Relaxed structures from a DFT study of the reaction Ge-H* + AlMe3 → Ge-Me* + AlHMe2 (ligand's swap with surface hydrogen) on Ge(100)-(2×1), with one H on each dimer atom

They can include metastable forms and reference structures, such as a clean host or a free molecule. Learned potentials proposed many of the starting structures, and made any amorphous part.

A slab (AlC3Ge56H33), relaxed in r2SCAN+rVV10 with the first 32 atoms held:
93
Lattice="11.3135 0 0 0 11.3135 0 0 0 27.5" pbc="T T F"
H 3.677 0.849 6.007
H 9.331 0.846 6
H 4.808 1.98 6.007
H 10.467 1.982 6
H 0.846 3.674 6
H 6.505 3.677 6.007
H 1.982 4.811 6
H 7.637 4.808 6.007
H 3.674 6.503 6
H 9.334 6.505 6.007
H 4.811 7.639 6
H 10.465 7.637 6.007
H 0.849 9.334 6.007
H 6.503 9.331 6
H 1.98 10.465 6.007
H 7.639 10.467 6
Ge 2.828 0 6.937
Ge 8.485 0 6.937
Ge 0 2.828 6.937
Ge 5.657 2.828 6.937
Ge 2.828 5.657 6.937
Ge 8.485 5.657 6.937
Ge 0 8.485 6.937
Ge 5.657 8.485 6.937
Ge 1.414 1.414 8.352
Ge 7.071 1.414 8.352
Ge 4.243 4.243 8.352
Ge 9.899 4.243 8.352
Ge 1.414 7.071 8.352
Ge 7.071 7.071 8.352
Ge 4.243 9.899 8.352
Ge 9.899 9.899 8.352
Ge 11.29 0.021 9.757
Ge 2.807 2.849 9.757
Ge 8.507 2.806 9.758
Ge 0.022 5.635 9.76
Ge 5.635 5.68 9.757
Ge 2.851 8.464 9.757
Ge 8.463 8.507 9.759
Ge 5.68 11.29 9.759
Ge 4.243 1.413 11.083
Ge 7.07 4.243 11.082
Ge 9.898 7.072 11.088
Ge 1.414 9.9 11.082
Ge 9.895 1.409 11.252
Ge 1.415 4.241 11.252
Ge 4.247 7.075 11.252
Ge 7.073 9.897 11.258
Ge 5.658 2.827 12.443
Ge 8.482 5.656 12.448
Ge 0.001 8.488 12.449
Ge 2.829 11.311 12.443
Ge 8.478 0.002 12.722
Ge 11.312 2.821 12.705
Ge 2.836 5.659 12.705
Ge 5.654 8.492 12.722
Ge 1.494 1.33 13.994
Ge 6.98 1.498 14.011
Ge 4.327 4.163 13.993
Ge 9.814 4.309 13.993
Ge 7.134 6.975 14.014
Ge 1.348 7.157 13.993
Ge 9.995 9.836 14.014
Ge 4.158 9.99 14.011
Ge 3.346 2.311 15.248
Ge 10.818 6.153 15.241
Ge 9.055 7.915 15.203
Ge 5.106 0.551 15.267
Ge 7.96 3.351 15.268
Ge 6.188 5.105 15.272
Ge 2.306 9.01 15.269
Ge 0.552 10.782 15.273
H 5.717 8.777 16.367
H 8.189 11.252 16.359
H 5.455 0.201 16.716
H 2.964 2.692 16.688
H 8.346 2.982 16.707
H 5.804 5.465 16.714
H 11.166 5.803 16.697
H 8.764 8.206 16.719
H 2.676 8.624 16.708
H 0.193 11.166 16.715
C 5.901 8.669 17.443
C 8.3 11.072 17.434
H 5.725 7.622 17.701
H 9.348 11.252 17.689
H 7.714 0.539 17.934
H 5.122 9.255 17.943
Al 7.69 9.283 17.983
H 8.415 7.318 19.507
C 8.584 8.398 19.489
H 9.664 8.566 19.498
H 8.198 8.791 20.437

A slab (AlC3Ge56H33), relaxed in r2SCAN+rVV10 with the first 32 atoms held:
93
Lattice="11.3135 0 0 0 11.3135 0 0 0 27.5" pbc="T T F"
H 3.677 0.849 6.007
H 9.331 0.846 6
H 4.808 1.98 6.007
H 10.467 1.982 6
H 0.846 3.674 6
H 6.505 3.677 6.007
H 1.982 4.811 6
H 7.637 4.808 6.007
H 3.674 6.503 6
H 9.334 6.505 6.007
H 4.811 7.639 6
H 10.465 7.637 6.007
H 0.849 9.334 6.007
H 6.503 9.331 6
H 1.98 10.465 6.007
H 7.639 10.467 6
Ge 2.828 0 6.937
Ge 8.485 0 6.937
Ge 0 2.828 6.937
Ge 5.657 2.828 6.937
Ge 2.828 5.657 6.937
Ge 8.485 5.657 6.937
Ge 0 8.485 6.937
Ge 5.657 8.485 6.937
Ge 1.414 1.414 8.352
Ge 7.071 1.414 8.352
Ge 4.243 4.243 8.352
Ge 9.899 4.243 8.352
Ge 1.414 7.071 8.352
Ge 7.071 7.071 8.352
Ge 4.243 9.899 8.352
Ge 9.899 9.899 8.352
Ge 11.29 0.022 9.758
Ge 8.508 2.804 9.755
Ge 2.807 2.851 9.759
Ge 0.023 5.636 9.759
Ge 5.634 5.678 9.758
Ge 2.848 8.463 9.756
Ge 8.464 8.508 9.758
Ge 5.68 11.293 9.757
Ge 4.246 1.416 11.082
Ge 7.068 4.235 11.079
Ge 9.901 7.073 11.085
Ge 1.413 9.899 11.084
Ge 9.898 1.415 11.255
Ge 1.413 4.243 11.256
Ge 4.237 7.07 11.25
Ge 7.075 9.903 11.253
Ge 2.832 0 12.438
Ge 8.488 5.645 12.433
Ge 5.659 2.825 12.452
Ge 0 8.486 12.453
Ge 8.481 0.008 12.722
Ge -0.001 2.828 12.714
Ge 2.827 5.657 12.718
Ge 5.649 8.492 12.699
Ge 1.502 1.331 13.993
Ge 6.987 1.5 14.022
Ge 4.325 4.159 14.004
Ge 9.811 4.319 14.006
Ge 7.132 6.974 13.968
Ge 1.335 7.156 14.013
Ge 9.997 9.842 14.013
Ge 4.162 9.985 13.997
Ge 9.017 7.934 15.186
Ge 5.12 0.528 15.268
Ge 3.358 2.295 15.26
Ge 7.952 3.364 15.279
Ge 6.186 5.128 15.263
Ge 10.787 6.175 15.267
Ge 2.31 9.018 15.267
Ge 0.556 10.791 15.273
H 8.596 11.241 16.443
H 8.517 8.251 16.636
H 5.473 0.138 16.711
H 2.975 2.669 16.701
H 8.329 3.002 16.722
H 5.81 5.532 16.698
H 11.125 5.828 16.725
H 2.697 8.643 16.706
H 0.201 11.19 16.71
C 8.625 11.203 17.539
H 0.019 8.713 17.635
H 9.427 0.568 17.845
H 7.681 0.317 17.889
Al 8.892 9.377 18.239
C 10.716 8.708 18.541
H 6.423 8.7 18.593
H 10.724 7.685 18.928
C 7.367 8.493 19.104
H 7.481 7.408 19.167
H 11.25 9.331 19.268
H 7.251 8.858 20.131

A slab (AlC3Ge56H33), relaxed in r2SCAN+rVV10 with the first 32 atoms held:
93
Lattice="11.3135 0 0 0 11.3135 0 0 0 27.5" pbc="T T F"
H 3.677 0.849 6.007
H 9.331 0.846 6
H 4.808 1.98 6.007
H 10.467 1.982 6
H 0.846 3.674 6
H 6.505 3.677 6.007
H 1.982 4.811 6
H 7.637 4.808 6.007
H 3.674 6.503 6
H 9.334 6.505 6.007
H 4.811 7.639 6
H 10.465 7.637 6.007
H 0.849 9.334 6.007
H 6.503 9.331 6
H 1.98 10.465 6.007
H 7.639 10.467 6
Ge 2.828 0 6.937
Ge 8.485 0 6.937
Ge 0 2.828 6.937
Ge 5.657 2.828 6.937
Ge 2.828 5.657 6.937
Ge 8.485 5.657 6.937
Ge 0 8.485 6.937
Ge 5.657 8.485 6.937
Ge 1.414 1.414 8.352
Ge 7.071 1.414 8.352
Ge 4.243 4.243 8.352
Ge 9.899 4.243 8.352
Ge 1.414 7.071 8.352
Ge 7.071 7.071 8.352
Ge 4.243 9.899 8.352
Ge 9.899 9.899 8.352
Ge 11.291 0.023 9.757
Ge 8.508 2.806 9.756
Ge 2.805 2.851 9.759
Ge 0.022 5.635 9.759
Ge 5.635 5.679 9.758
Ge 2.851 8.462 9.755
Ge 8.463 8.507 9.759
Ge 5.678 11.292 9.758
Ge 4.242 1.414 11.083
Ge 7.07 4.239 11.081
Ge 9.899 7.07 11.086
Ge 1.419 9.901 11.079
Ge 9.9 1.418 11.252
Ge 1.413 4.243 11.257
Ge 4.241 7.07 11.253
Ge 7.07 9.899 11.254
Ge 2.83 0 12.445
Ge 5.655 2.828 12.444
Ge 8.486 5.649 12.444
Ge 0.007 8.486 12.44
Ge 8.48 0.008 12.708
Ge 0 2.828 12.718
Ge 2.829 5.657 12.716
Ge 5.649 8.489 12.713
Ge 1.5 1.331 14.002
Ge 6.985 1.499 14.004
Ge 4.326 4.159 14.004
Ge 9.811 4.32 14.011
Ge 7.134 6.973 13.992
Ge 1.337 7.16 14.005
Ge 9.997 9.84 13.986
Ge 4.157 9.984 14.009
Ge 9.032 7.944 15.188
Ge 5.127 0.53 15.269
Ge 3.362 2.296 15.263
Ge 7.949 3.353 15.275
Ge 6.184 5.118 15.275
Ge 10.798 6.177 15.264
Ge 2.297 9.019 15.276
Ge 0.536 10.789 15.272
H 8.579 8.412 16.611
H 5.506 0.154 16.71
H 2.98 2.677 16.703
H 8.324 2.964 16.713
H 5.795 5.511 16.708
H 11.16 5.824 16.713
H 2.677 8.637 16.715
H 0.143 11.184 16.703
H 8.547 5.56 17.468
H 0.048 8.204 17.864
C 8.538 5.974 18.483
Al 8.863 7.916 18.52
H 6.433 8.806 18.454
C 10.711 8.572 18.664
H 10.773 9.664 18.658
H 7.556 10.154 18.66
H 7.566 5.712 18.911
C 7.363 9.115 18.94
H 9.304 5.422 19.036
H 11.17 8.231 19.6
H 7.166 9.109 20.018

A slab (AlC3Ge56H33), relaxed in r2SCAN+rVV10 with the first 32 atoms held:
93
Lattice="11.3135 0 0 0 11.3135 0 0 0 27.5" pbc="T T F"
H 3.677 0.848 6.007
H 9.331 0.846 6
H 4.808 1.98 6.007
H 10.467 1.982 6
H 0.846 3.674 6
H 6.505 3.677 6.007
H 1.982 4.811 6
H 7.637 4.808 6.007
H 3.674 6.503 6
H 9.334 6.505 6.007
H 4.811 7.639 6
H 10.465 7.637 6.007
H 0.848 9.334 6.007
H 6.503 9.331 6
H 1.98 10.465 6.007
H 7.639 10.467 6
Ge 2.828 0 6.937
Ge 8.485 0 6.937
Ge 0 2.828 6.937
Ge 5.657 2.828 6.937
Ge 2.828 5.657 6.937
Ge 8.485 5.657 6.937
Ge 0 8.485 6.937
Ge 5.657 8.485 6.937
Ge 1.414 1.414 8.352
Ge 7.071 1.414 8.352
Ge 4.243 4.243 8.352
Ge 9.899 4.243 8.352
Ge 1.414 7.071 8.352
Ge 7.071 7.071 8.352
Ge 4.243 9.899 8.352
Ge 9.899 9.899 8.352
Ge 11.29 0.021 9.756
Ge 2.807 2.85 9.756
Ge 8.507 2.806 9.757
Ge 0.022 5.635 9.759
Ge 5.635 5.681 9.757
Ge 2.851 8.464 9.757
Ge 8.463 8.507 9.759
Ge 5.68 11.29 9.759
Ge 4.244 1.413 11.081
Ge 7.07 4.243 11.081
Ge 9.898 7.072 11.086
Ge 1.414 9.901 11.08
Ge 9.895 1.41 11.252
Ge 1.415 4.242 11.252
Ge 4.247 7.076 11.252
Ge 7.073 9.898 11.257
Ge 5.659 2.827 12.441
Ge 8.483 5.657 12.446
Ge 0.001 8.488 12.446
Ge 2.83 11.312 12.441
Ge 8.478 0.003 12.721
Ge 11.312 2.821 12.703
Ge 2.836 5.659 12.704
Ge 5.654 8.492 12.721
Ge 1.494 1.331 13.991
Ge 6.98 1.499 14.009
Ge 4.327 4.163 13.991
Ge 9.814 4.31 13.991
Ge 7.135 6.975 14.01
Ge 1.348 7.157 13.991
Ge 9.996 9.836 14.01
Ge 4.158 9.991 14.009
Ge 3.346 2.311 15.245
Ge 10.817 6.154 15.239
Ge 9.055 7.917 15.199
Ge 5.106 0.551 15.263
Ge 7.96 3.352 15.266
Ge 6.188 5.106 15.269
Ge 2.306 9.012 15.267
Ge 0.551 10.783 15.269
H 5.724 8.768 16.366
H 8.202 11.246 16.359
H 5.455 0.202 16.713
H 2.963 2.693 16.685
H 8.346 2.983 16.705
H 5.802 5.467 16.71
H 11.163 5.807 16.696
H 8.762 8.213 16.713
H 2.675 8.626 16.706
H 0.191 11.168 16.711
C 5.9 8.672 17.444
C 8.297 11.076 17.438
H 5.718 7.628 17.713
H 9.339 11.264 17.707
H 7.698 0.544 17.921
H 5.119 9.267 17.932
Al 7.688 9.287 17.989
H 8.427 7.317 19.498
C 8.582 8.399 19.493
H 9.66 8.581 19.512
H 8.183 8.777 20.442

A slab (CGe56H26), relaxed in r2SCAN+rVV10 with the first 32 atoms held:
83
Lattice="11.3135 0 0 0 11.3135 0 0 0 27.5" pbc="T T F"
H 3.677 0.849 6.007
H 9.331 0.846 6
H 4.808 1.98 6.007
H 10.467 1.982 6
H 0.846 3.674 6
H 6.505 3.677 6.007
H 1.982 4.811 6
H 7.637 4.808 6.007
H 3.674 6.503 6
H 9.334 6.505 6.007
H 4.811 7.639 6
H 10.465 7.637 6.007
H 0.849 9.334 6.007
H 6.503 9.331 6
H 1.98 10.465 6.007
H 7.639 10.467 6
Ge 2.828 0 6.937
Ge 8.485 0 6.937
Ge 0 2.828 6.937
Ge 5.657 2.828 6.937
Ge 2.828 5.657 6.937
Ge 8.485 5.657 6.937
Ge 0 8.485 6.937
Ge 5.657 8.485 6.937
Ge 1.414 1.414 8.352
Ge 7.071 1.414 8.352
Ge 4.243 4.243 8.352
Ge 9.899 4.243 8.352
Ge 1.414 7.071 8.352
Ge 7.071 7.071 8.352
Ge 4.243 9.899 8.352
Ge 9.899 9.899 8.352
Ge 11.291 0.022 9.758
Ge 8.507 2.807 9.758
Ge 2.806 2.85 9.758
Ge 0.022 5.635 9.758
Ge 5.634 5.679 9.758
Ge 2.85 8.463 9.758
Ge 8.463 8.507 9.758
Ge 5.679 11.291 9.758
Ge 4.243 1.414 11.083
Ge 7.072 4.244 11.084
Ge 9.9 7.071 11.083
Ge 1.413 9.898 11.084
Ge 9.899 1.415 11.253
Ge 1.414 4.242 11.254
Ge 4.241 7.071 11.253
Ge 7.071 9.899 11.254
Ge 2.828 -0.001 12.444
Ge 5.657 2.828 12.444
Ge 8.486 5.658 12.446
Ge -0.001 8.484 12.446
Ge 0 2.829 12.714
Ge 2.828 5.657 12.714
Ge 5.658 8.482 12.713
Ge 8.488 11.312 12.712
Ge 1.496 1.33 14.001
Ge 6.99 1.496 14
Ge 4.326 4.16 14.001
Ge 9.819 4.328 14.004
Ge 7.161 6.994 14.003
Ge 1.329 7.151 14.005
Ge 9.976 9.809 14.003
Ge 4.16 9.98 14
Ge 5.125 0.531 15.257
Ge 3.36 2.296 15.26
Ge 7.954 3.361 15.259
Ge 6.19 5.128 15.256
Ge 10.775 6.196 15.263
Ge 9.005 7.965 15.292
Ge 2.295 9.016 15.259
Ge 0.528 10.78 15.256
H 5.503 0.153 16.702
H 2.984 2.672 16.704
H 8.33 2.983 16.703
H 5.81 5.498 16.702
H 11.16 5.811 16.705
H 2.673 8.641 16.703
H 0.158 11.16 16.702
C 8.503 8.469 17.125
H 7.73 9.236 17.086
H 8.121 7.599 17.657
H 9.373 8.862 17.65

A slab (CGe56H26), relaxed in r2SCAN+rVV10 with the first 32 atoms held:
83
Lattice="11.3135 0 0 0 11.3135 0 0 0 27.5" pbc="T T F"
H 3.677 0.849 6.007
H 9.331 0.846 6
H 4.808 1.98 6.007
H 10.467 1.982 6
H 0.846 3.674 6
H 6.505 3.677 6.007
H 1.982 4.811 6
H 7.637 4.808 6.007
H 3.674 6.503 6
H 9.334 6.505 6.007
H 4.811 7.639 6
H 10.465 7.637 6.007
H 0.849 9.334 6.007
H 6.503 9.331 6
H 1.98 10.465 6.007
H 7.639 10.467 6
Ge 2.828 0 6.937
Ge 8.485 0 6.937
Ge 0 2.828 6.937
Ge 5.657 2.828 6.937
Ge 2.828 5.657 6.937
Ge 8.485 5.657 6.937
Ge 0 8.485 6.937
Ge 5.657 8.485 6.937
Ge 1.414 1.414 8.352
Ge 7.071 1.414 8.352
Ge 4.243 4.243 8.352
Ge 9.899 4.243 8.352
Ge 1.414 7.071 8.352
Ge 7.071 7.071 8.352
Ge 4.243 9.899 8.352
Ge 9.899 9.899 8.352
Ge 11.291 0.022 9.757
Ge 8.507 2.806 9.757
Ge 2.806 2.851 9.757
Ge 0.022 5.635 9.757
Ge 5.634 5.679 9.757
Ge 2.849 8.463 9.757
Ge 8.463 8.507 9.757
Ge 5.679 11.291 9.757
Ge 4.243 1.415 11.081
Ge 7.072 4.244 11.082
Ge 9.9 7.071 11.082
Ge 1.412 9.898 11.083
Ge 9.9 1.415 11.252
Ge 1.414 4.243 11.254
Ge 4.241 7.071 11.252
Ge 7.071 9.9 11.253
Ge 2.828 0 12.442
Ge 5.657 2.829 12.442
Ge 8.487 5.657 12.444
Ge 11.311 8.484 12.446
Ge 8.488 0 12.711
Ge -0.001 2.83 12.713
Ge 2.827 5.658 12.714
Ge 5.658 8.482 12.71
Ge 1.497 1.332 14
Ge 6.99 1.498 13.998
Ge 4.325 4.16 13.999
Ge 9.818 4.328 14.004
Ge 7.161 6.994 13.998
Ge 1.329 7.152 14.005
Ge 9.975 9.811 14.003
Ge 4.161 9.981 13.997
Ge 5.126 0.531 15.256
Ge 3.361 2.297 15.258
Ge 7.953 3.362 15.258
Ge 6.189 5.13 15.252
Ge 10.772 6.198 15.262
Ge 9.002 7.966 15.291
Ge 2.297 9.018 15.258
Ge 0.53 10.781 15.255
H 5.502 0.157 16.701
H 2.987 2.669 16.704
H 8.325 2.987 16.703
H 5.811 5.5 16.698
H 11.156 5.811 16.704
H 2.679 8.645 16.702
H 0.16 11.161 16.7
C 8.485 8.456 17.124
H 7.726 9.238 17.089
H 8.077 7.582 17.632
H 9.353 8.82 17.671

A slab (CGe56H26), relaxed in r2SCAN+rVV10 with the first 32 atoms held:
83
Lattice="11.3135 0 0 0 11.3135 0 0 0 27.5" pbc="T T F"
H 3.677 0.848 6.007
H 9.331 0.846 6
H 4.808 1.98 6.007
H 10.467 1.982 6
H 0.846 3.674 6
H 6.505 3.677 6.007
H 1.982 4.811 6
H 7.637 4.808 6.007
H 3.674 6.503 6
H 9.334 6.505 6.007
H 4.811 7.639 6
H 10.465 7.637 6.007
H 0.848 9.334 6.007
H 6.503 9.331 6
H 1.98 10.465 6.007
H 7.639 10.467 6
Ge 2.828 0 6.937
Ge 8.485 0 6.937
Ge 0 2.828 6.937
Ge 5.657 2.828 6.937
Ge 2.828 5.657 6.937
Ge 8.485 5.657 6.937
Ge 0 8.485 6.937
Ge 5.657 8.485 6.937
Ge 1.414 1.414 8.352
Ge 7.071 1.414 8.352
Ge 4.243 4.243 8.352
Ge 9.899 4.243 8.352
Ge 1.414 7.071 8.352
Ge 7.071 7.071 8.352
Ge 4.243 9.899 8.352
Ge 9.899 9.899 8.352
Ge 11.291 0.022 9.758
Ge 8.507 2.807 9.758
Ge 2.806 2.851 9.757
Ge 0.022 5.635 9.758
Ge 5.635 5.679 9.758
Ge 2.85 8.463 9.758
Ge 8.463 8.507 9.758
Ge 5.679 11.291 9.758
Ge 4.243 1.414 11.082
Ge 7.072 4.244 11.083
Ge 9.9 7.071 11.082
Ge 1.413 9.898 11.083
Ge 9.899 1.415 11.253
Ge 1.414 4.242 11.254
Ge 4.242 7.071 11.253
Ge 7.071 9.899 11.254
Ge 2.828 -0.001 12.443
Ge 5.657 2.828 12.443
Ge 8.486 5.658 12.445
Ge -0.001 8.484 12.445
Ge 8.488 -0.001 12.712
Ge 0 2.829 12.713
Ge 2.828 5.657 12.714
Ge 5.658 8.482 12.712
Ge 1.497 1.331 14
Ge 6.99 1.497 13.999
Ge 4.326 4.16 14
Ge 9.819 4.328 14.003
Ge 7.161 6.994 14.003
Ge 1.329 7.151 14.003
Ge 9.976 9.809 14.002
Ge 4.16 9.98 13.999
Ge 5.126 0.531 15.256
Ge 3.36 2.297 15.259
Ge 7.954 3.361 15.258
Ge 6.19 5.128 15.255
Ge 10.775 6.196 15.261
Ge 9.006 7.964 15.291
Ge 2.296 9.016 15.258
Ge 0.529 10.78 15.255
H 5.503 0.154 16.7
H 2.985 2.672 16.703
H 8.33 2.983 16.702
H 5.81 5.497 16.701
H 11.16 5.811 16.703
H 2.674 8.641 16.702
H 0.158 11.16 16.701
C 8.51 8.463 17.127
H 7.733 9.228 17.096
H 9.381 8.857 17.65
H 8.134 7.589 17.658

A slab (CGe56H26), relaxed in r2SCAN+rVV10 with the first 32 atoms held:
83
Lattice="11.3135 0 0 0 11.3135 0 0 0 27.5" pbc="T T F"
H 3.677 0.849 6.007
H 9.331 0.846 6
H 4.808 1.98 6.007
H 10.467 1.982 6
H 0.846 3.674 6
H 6.505 3.677 6.007
H 1.982 4.811 6
H 7.637 4.808 6.007
H 3.674 6.503 6
H 9.334 6.505 6.007
H 4.811 7.639 6
H 10.465 7.637 6.007
H 0.849 9.334 6.007
H 6.503 9.331 6
H 1.98 10.465 6.007
H 7.639 10.467 6
Ge 2.828 0 6.937
Ge 8.485 0 6.937
Ge 0 2.828 6.937
Ge 5.657 2.828 6.937
Ge 2.828 5.657 6.937
Ge 8.485 5.657 6.937
Ge 0 8.485 6.937
Ge 5.657 8.485 6.937
Ge 1.414 1.414 8.352
Ge 7.071 1.414 8.352
Ge 4.243 4.243 8.352
Ge 9.899 4.243 8.352
Ge 1.414 7.071 8.352
Ge 7.071 7.071 8.352
Ge 4.243 9.899 8.352
Ge 9.899 9.899 8.352
Ge 11.291 0.022 9.758
Ge 8.507 2.807 9.758
Ge 2.806 2.851 9.757
Ge 0.022 5.635 9.757
Ge 5.634 5.679 9.758
Ge 2.85 8.463 9.758
Ge 8.462 8.508 9.758
Ge 5.679 11.291 9.758
Ge 4.242 1.414 11.083
Ge 7.072 4.245 11.083
Ge 9.9 7.071 11.082
Ge 1.412 9.898 11.084
Ge 9.899 1.414 11.253
Ge 1.415 4.242 11.253
Ge 4.243 7.072 11.253
Ge 7.071 9.899 11.255
Ge 2.828 -0.001 12.443
Ge 5.657 2.829 12.443
Ge 8.487 5.658 12.445
Ge 11.312 8.483 12.446
Ge 0 2.828 12.712
Ge 2.828 5.657 12.712
Ge 5.659 8.482 12.714
Ge 8.489 11.312 12.714
Ge 1.496 1.33 14.001
Ge 6.991 1.498 13.999
Ge 4.326 4.161 14.001
Ge 9.821 4.327 14.002
Ge 7.165 6.996 14.004
Ge 1.331 7.151 14.002
Ge 9.974 9.806 14.005
Ge 4.159 9.98 13.999
Ge 5.125 0.532 15.254
Ge 3.359 2.298 15.259
Ge 7.955 3.362 15.257
Ge 6.191 5.129 15.255
Ge 10.775 6.197 15.256
Ge 9.006 7.964 15.304
Ge 2.295 9.016 15.259
Ge 0.528 10.78 15.256
H 5.503 0.155 16.699
H 2.985 2.672 16.704
H 8.332 2.986 16.702
H 5.813 5.5 16.701
H 11.153 5.819 16.702
H 2.672 8.641 16.703
H 0.158 11.159 16.702
C 8.527 8.44 17.16
H 7.457 8.303 17.311
H 8.787 9.481 17.353
H 9.073 7.801 17.852

A molecule (AlC2H7), relaxed in r2SCAN+rVV10:
10
AlC2H7
H -0.068 0.134 -2.295
Al 0.002 0.019 -0.709
C -1.046 -1.355 0.191
H -2.076 -1.005 0.329
H -0.667 -1.605 1.184
H -1.118 -2.278 -0.389
C 1.081 1.307 0.277
H 0.591 2.288 0.277
H 1.243 1.032 1.321
H 2.058 1.464 -0.187
